Calculated properties

[B2GP-PLYP-D3(BJ)//ωB97X-D3(BJ)] gaseous IrCp(CO)(PMe3), name: carbonyl(cyclopentadienyl)(trimethylphosphine)iridium (remark: not checked against measurements): vertical ionization energy = 6.66 eV, adiabatic ionization energy = 6.44 eV
[ωB97M-V//ωB97X-D3(BJ)] H⁻ formation from gas-phase CaH2⁻ by neutral loss of CaH (remark: not checked against measurements): dissociation energy at 0 K = 2.36 eV